First-principles data

The (111) surface of BaIn4O7 (Cmcm) was studied in r2SCAN meta-GGA, where its specific surface energy equals 0.88 J/m^2. Within r2SCAN meta-GGA, the LiNbO3-type O3PbZn(11-23) surface (remark: may be polar) is found to have a specific surface energy of 1.22 J/m^2. Within r2SCAN meta-GGA, the Ag2HfO3(11-22) surface (P31m) is found to have a specific surface energy of 0.87 J/m^2. the As2Mg4O(110) surface (I4/mmm) was studied in r2SCAN+rVV10, where its specific surface energy equals 1.04 J/m^2. Within r2SCAN+rVV10, the Cs2S4SnZn(011) surface (Fddd) is found to have a specific surface energy of 0.20 J/m^2. The (11-21) surface of MnNi2Al3 (P-3m1) was studied in r2SCAN meta-GGA, where its specific surface energy equals 1.80 J/m^2. the Ca3Ga2O12Te2(110) surface (I-42d) was studied in r2SCAN meta-GGA, where its specific surface energy equals 1.41 J/m^2. Within r2SCAN+rVV10, the Ga2IrLiMg3Pt(112) surface (P-4m2) is found to have a specific surface energy of 1.20 J/m^2. the PdY(110) surface (P213) was studied in r2SCAN meta-GGA (remark: perhaps lowered by a distortion), where its specific surface energy equals 1.01 J/m^2. Within r2SCAN meta-GGA, the (041) surface of La2PtC (Cmcm) is found to have a specific surface energy of 0.84 J/m^2. the B3W4(001) surface (C2/m) was studied in r2SCAN meta-GGA, where its specific surface energy equals 2.90 J/m^2. the CO3Ra(201) surface (Pmmn) was studied in r2SCAN+rVV10, where its specific surface energy equals 0.61 J/m^2. the As2Ca9S6(2-1-11) surface (P-31m) was studied in r2SCAN meta-GGA (remark: may be polar), where its specific surface energy equals 0.69 J/m^2. Within r2SCAN+U+rVV10, the CrF6Si(1-10) surface (P-1) is found to have a specific surface energy of 0.44 J/m^2. Within r2SCAN meta-GGA, the (100) surface of SrCu2O2 (Immm) is found to have a specific surface energy of 0.46 J/m^2. Within r2SCAN+rVV10, the (130) surface of CsY2CuSe4 (Cmcm) (another cut) (remark: may be polar) is found to have a specific surface energy of 0.83 J/m^2.